Computed values

We ran r²SCAN+rVV10//rev-vdW-DF2 on the reaction Al(CH3)3* → Al(CH3)2* + CH3* on Al-terminated RuAl(100) precovered with 2.5 (EtCp) per nm² (A = 1.61 nm²) (remark: the same calculation in rev-vdW-DF2 missed its lab check on clean surfaces' barriers; the barrier may be far too high, as the path may not begin at the reactant's lowest pose; the saddle has no imaginary mode on a rigid slab; the layer rearranges into a higher form than its reference, and a lower one may exist; the search may have missed a lower arrangement of the layer; any barrier to entering the layer is left out) and found that its apparent activation energy relative to the gas-phase reactant is 0.02 eV. We ran r²SCAN with semicore states on a Ga atom (bonded to 4 O at 1.78 to 1.90 Å) in a-In–Ga–Zn–O with cation ratio In:Ga:Zn = 1:4:1 (non-defective cell, melt-quench realization 4) (remark: such values missed their lab check; a learned potential made the glass; the sign means little, as η is near 1) and found that its nuclear quadrupole coupling constant C_Q of ⁷¹Ga is -24.8 MHz. We ran LDA + Kubo-Greenwood on PBEsol geometries on randomly distributed substitutional Zn on Ru sites in Ru in #194 (mean over directions with stationary atoms, 6.2 defects for every 100 sites of the host lattice) and found that its ρ$_0$ is 36.1 uOhm cm and its ratio of residual resistivity ρ$_0$ to defect content is 5.8 μΩ cm per % of sites. When the silylation channel of the gas-phase ReCl$_5$ + Si$_2$H$_6$ reaction leading to Re(SiH$_3$)Cl$_4$ + SiH$_3$Cl is calculated with transition-state theory with Eckart tunneling on PBE0-D3(BJ)//ωB97X-D3(BJ) (ωB97X-V for some structures) (remark: not checked against measurements; a lower saddle may exist; part of the path wasn't followed, so the barrier may be higher; strong spin-orbit coupling is left out), the log₁₀[k$_∞$(100 °C)/(cm³ molec⁻¹ s⁻¹)] is -24.7, the log₁₀[k$_∞$(200 °C)/(cm³ molec⁻¹ s⁻¹)] is -22.6, the log₁₀[k$_∞$(300 °C)/(cm³ molec⁻¹ s⁻¹)] is -21.2 and the log₁₀[k$_∞$(400 °C)/(cm³ molec⁻¹ s⁻¹)] is -20.2. When gaseous BCpMe2 (name: (cyclopentadienyl)dimethylborane) is calculated with binary-encounter-Bethe (BEB) theory on Hartree-Fock orbitals with an ωB97M-V threshold (remark: not checked against measurements), the electron-impact total ionization cross section (TICS) at 70 eV is 18.6 Å², the electron-impact total ionization cross section (TICS) at 100 eV is 18.0 Å², the electron-impact total ionization cross section (TICS) at 200 eV is 14.2 Å², the electron-impact total ionization cross section (TICS) at 500 eV is 8.28 Å² and the electron-impact total ionization cross section (TICS) at 1000 eV is 5.01 Å². When the transition state of the gas-phase abstraction Nb((CH3)3CN)(N(CH3)2)3 + CH3 → Nb((CH3)3CN)(CH3NCH2)(N(CH3)2)2 + CH4 (doublet-state reaction) is calculated with ωB97X-D3(BJ), the length of the C-H bond being cleaved is 1.27 angstrom, the Mayer bond order of the breaking C–H bond is 0.61, the distance between the C and H atoms of the bond being made is 1.47 angstrom and the Mayer bond order (MBO) of the C–H bond being formed is 0.42. We ran DD-PBE0 on HSE06 geometries on the vacancy-niobium pair ($\mathrm{Va_{O}}$–$\mathrm{Nb_{Hf}}$) in baddeleyite-type HfO$_2$ (charge 0, spin 1/2, on the O site with 4 Hf at a mean 2.20 Å, about C1 symmetry, nucleus: Hf with 6 O at 2.06 to 2.19 Å, 3.35 Å from the atom with the most spin) (remark: hardly checked against measurements for such a metal; the isotropic part lacks core polarization) and found that its ¹⁷⁷Hf isotropic hyperfine parameter a$_{iso}$ is -21.1 MHz and its ¹⁷⁷Hf anisotropic hyperfine parameter b (A∥ = a + 2b) is -1.47 MHz. When CO adsorbed on OH-terminated Si(111), with one OH on each top Si atom (associative (non-dissociative) adsorption at 0.87 nm⁻²) is calculated with rev-vdW-DF2//r²SCAN+rVV10 (remark: not checked against measurements; an idealized termination), the adsorption energy (negative if bound) is -0.22 eV. When a free-standing (101) film of 12 cation layers cut from polar orthorhombic (Pca21) Hf0.5Zr0.5O2 (polar axis c, Hf and Zr in alternate planes, 1×2 cell, with 1 × (O²⁻ added on the positive face and O²⁻ taken off on the negative face) per 74 Å² cell) is calculated with r²SCAN on r²SCAN+rVV10 geometries (remark: not checked against measurements; the bare film is only metastable), the total-energy difference from the pristine slab per charge pair introduced at the surfaces (negative = stabilizing) is -2.220 eV. We ran a mean-field microkinetic model on r²SCAN+rVV10//rev-vdW-DF2 (worse than guessing on published processes) on thermal ALD of CoSi2 on Co/Si-terminated CoSi2(110) from Co(acac)3, then Si3H8 (doses: 10 Pa for 2 s then 100 Pa for 10 s, with 5 s purges, acac: acetylacetonate) (remark: this model missed its lab check; the model has no sink for the precursor's carbon, so any that stays limits growth; no growth of CoSi2, with solid SiC favoured; that may be false, as this functional puts deposition too far uphill) and found that its net Co loading per cycle at T = 100 °C is 0.00 atoms/nm² and its net Si loading per cycle at T = 100 °C is 0.00 atoms/nm². We ran r²SCAN on an O atom (bonded to 2 In and 1 Ga; 3.73 Å from the defect) at an O vacancy with one H 2.8 Å away (charge -1; as H on metal; the missing O was bonded to 3 In and 1 Ga; the metals nearest to the vacant site are Ga at 1.4 Å, In at 2.0 Å, In at 2.5 Å, In at 3.6 Å and Ga at 3.9 Å) in a-In–Ga–Zn–O with cation ratio In:Ga:Zn = 3:1:1 (remark: such values missed their lab check; a learned potential made the glass; metals trap two of the electrons, and in HSE06 such forms are almost never as stable as charge +1) and found that its ¹⁷O quadrupolar coupling constant C_Q is 5.34 MHz and its η (EFG) is 0.37. When Mo-substituted C54-TiSi$_2$(131) (one Ti site, 2.8 Å below the Si/Ti-terminated surface) (a < b < c setting) is calculated with r²SCAN+rVV10 on rescaled rev-vdW-DF2 geometries (remark: the same calculation in rev-vdW-DF2 missed its lab check on pure metals), the Mo_Ti defect formation energy with chemical potentials from solid Mo and solid Ti is 0.25 eV and the impurity segregation energy, E(this site) − E(same site type 4.6 Å deep) is 0.07 eV. When an O atom (bonded to 3 Ga; 3.19 Å from the defect) at two interstitial H from a split H2 (charge 0; as one H on metal and a hydroxyl; the metals nearest to either H are Ga at 1.6 Å, Ga at 2.4 Å, Ga at 2.5 Å, Zn at 2.8 Å and Ga at 3.0 Å) in amorphous Ga-Zn-O with Ga:Zn = 5:1 is calculated with r²SCAN (remark: not checked against measurements; a learned potential made the glass; with the core hole its sign may differ), the O 1s binding energy shift in the initial-state approximation, relative to the O mean in the pristine film is 0.01 eV and the initial-state O 1s core-level shift (CLS) from the same atom's binding energy in the pristine structure is 0.05 eV. We ran r²SCAN+rVV10 on N-doped Pca2₁ HfO$_2$ with N substituting on 3.12% of the anion sublattice and compensating O vacancies on 1.56% of O sites ((111) orientation, +2% equibiaxial strain, Hf$_{32}$O$_{61}$N$_2$ simulation cell, homogeneous P reversal via Pbcm, O traversing the metal-ion planes) (remark: this method missed its lab check; real films switch at far lower fields) and found that its intrinsic E$_c$ from the steepest slope of the path (forward) is 22.3 MV/cm and its intrinsic coercive field for backward switching, from the steepest slope of the energy path is 18.2 MV/cm. When Al at the coincidence interface of Cu(111) with O-terminated α-Al2O3(0001) (one solute atom per 0.72 nm², matched at 13:4 surface cells, rotated by 13.9°, Al2O3 strained by -4.2% and -4.2%) is calculated with r²SCAN (remark: not checked against measurements; an idealized interface, with no sites tried inside the Al2O3; a lower, rearranged form isn't counted; the host has moments that may be an artifact; the fracture surfaces are metastable; the conductor would break within itself first; the bare oxygen-rich face may have a lower form), the E$_{seg}$^FS, solute from a bulk substitutional site in Cu to the Cu fracture surface (negative = binding) is -1.05 eV. When interstitial H near the interface of Al2O3 on Al0.25Ga0.75N(0001) (4.8 Å into the amorphous Al2O3 from interface 1, the Ga face, (0001), of Al0.25Ga0.75N against Al2O3, bonded to 1 O at charge +1, bonded to 1 Al at charge -1) is calculated with HSE (remark: one site in one model; one charge is only metastable; the H stays a proton, with its electrons on the stack's own atoms; this method missed its lab check), the trap energy E$_T$ − E$_V$ for the +1/0 transition, with respect to the Al$_{0.25}$Ga$_{0.75}$N valence band is 4.66 eV, the thermodynamic transition level (+1/0), energy below the conduction band edge of Al$_{0.25}$Ga$_{0.75}$N is -0.95 eV, the (+1/0) charge transition level above the a-Al$_2$O$_3$ VBM is 5.27 eV and the (+1/0) charge transition level below the CBM of amorphous Al$_2$O$_3$ is 0.17 eV. When the reaction Cl(g) → Cl(surface) on Cl-adsorbed Co(0001) (θ = 9.5 Cl/nm², initially adsorbate-free surface) (cell area 0.63 nm²) is calculated with RPBE//r²SCAN+rVV10 (remark: r2SCAN+rVV10 missed its lab check), the mean reaction energy between zero coverage and this coverage is -2.68 eV. We ran r²SCAN ΔSCF on r²SCAN+rVV10 geometries on an F atom (bonded to W; one of 5 alike) of intact adsorbed WF6 on (0001) surface of β-Si$_3$N$_4$ with OH and NH coverages of 6.0 and 6.0 nm⁻² (adsorbate coverage of 0.67 per nm²) (remark: its lab check passed, but had no case like this; the surface is metastable, as it has a lower form; a bond of the surface opens; less sure, as electrons probably drifted into a level that the hole pulls down) and found that its F 1s binding energy (referenced to the vacuum level of the adsorbate-free surface, calibrated to one measured line) is 690.77 eV. We ran r²SCAN+rVV10 on vacancy-compensated Sc-doped Pca2₁ HfO$_2$, Sc on 6.25% of cation sites and vacancies on 1.56% of O sites ((111) epitaxial film, biaxial strain of +1%, alloy modelled by one Hf$_{30}$Sc$_2$O$_{63}$ SQS, spatially uniform switching via a tetragonal structure) (remark: not checked against measurements; the tetragonal structure is distorted) and found that its energy barrier for polarization reversal is 62.8 meV per formula unit, its energy of the switched state relative to the initial state, with the dopant sites unchanged is 6.9 meV per formula unit, its spontaneous polarisation along c, taken as half the switched charge is 48.2 μC cm⁻² and its P$_s$ (⊥ film plane) is 27.7 μC cm⁻². We ran HSE06 ΔSCF on r²SCAN+rVV10 geometries on a Sn atom (in C4H12N2Sn; bonded to 2 N, and to 4 O of the surface) of the adsorbed product of the step O-H* + O-Sn(NMe2)3* → (O)2Sn(NMe2)2* + HNMe2 (earlier: Sn(NMe2)4 binds at O-H and loses NMe2 as HNMe2) on (010)-oriented β-Ga$_2$O$_3$ with a hydroxylated surface (terminal OH: 5.8 × 10¹⁴ cm⁻², bridging OH: 5.8 × 10¹⁴ cm⁻²) (adsorbate coverage of 0.73 per nm²) (remark: not checked against measurements; the product may have lower forms) and found that its ΔE$_B$(Sn 3d5/2) relative to Sn bonded to 4 N in gas-phase TDMASn is -0.32 eV. When a nitrogen dopant on a sulfur site ($\mathrm{N_{S}}$) in sphalerite (ZnS) (spin magnetic moments of 1 and 0 μB in charge states 0 and -1, respectively) is calculated with DD-r²SCAN + one-dimensional multiphonon theory with HSE06 coupling (remark: one vibration describes it poorly; from an extrapolated curve; near or past the s-wave limit, so it only shows fast capture; such values missed their lab check badly, and real capture can be far faster), the hole capture cross-section σ$_p$ at room temperature via direct multiphonon emission, defect charge q = -1 before capture is 1.5e-12 cm². When NiSi$_2$ in #225 (C1 fluorite lattice, fully relaxed shear along [110] on the (001) plane) is calculated with r²SCAN, the strain normal to the shear plane at 1.4% shear strain is 0.0 %, the strain normal to the shear plane at 3.5% shear strain is 0.3 %, the strain normal to the shear plane at 7% shear strain is 1.2 %, the strain normal to the shear plane at 10.5% shear strain is 2.0 %, the strain normal to the shear plane at 14% shear strain is 2.3 % and the strain normal to the shear plane at 17.5% shear strain is 2.8 %. We ran r²SCAN on an O atom (bonded to 1 In and 2 Ga; 2.75 Å from the defect) at an O vacancy holding one H (charge +1; as H on metal; the missing O was bonded to 2 In and 1 Ga; nearest metals Ga at 1.7 Å, In at 2.2 Å, In at 2.3 Å, In at 3.6 Å and In at 3.7 Å) in amorphous In-Ga oxide (In:Ga = 1:1) (remark: such values missed their lab check; a learned potential made the glass) and found that its ¹⁷O quadrupolar coupling constant C_Q is 6.01 MHz and its η (EFG) is 0.15. We ran binary-encounter-Bethe (BEB) theory on G0W0 levels//ωB97X-D3(BJ) on gaseous AlHF2 (name: difluorohydridoaluminium) (remark: not checked against measurements) and found that its electron kinetic energy at the ionisation cross-section peak (E$_{peak}$) is 98 eV.